| compound | method | remark | n-type barrier height [eV] | p-type barrier height [eV] |
|---|---|---|---|---|
| film of hexagonal Ti(0001) on hexagonal Al₅C₃N(0001) | r²SCAN+rVV10 with HSE06 band edges | this method failed a lab check: a barrier's change between two metals on one substrate | 0.741 | 1.56 |
| P6222 TaGe2(10-11) on P63mc AlN(10-10), fit 2 | r²SCAN+rVV10 with HSE06 band edges | this method failed a lab check: a barrier's change between two metals on one substrate | 2.62 | 3.02 |